Crystal; Space group; Case; Method; Remark; Highest phonon wavenumber at q = 0 (without LO–TO splitting) [cm⁻¹]
ordered Hf0.5Ti0.5Se2; No. 10; 1 GPa; rVV10; without LO-TO splitting; 257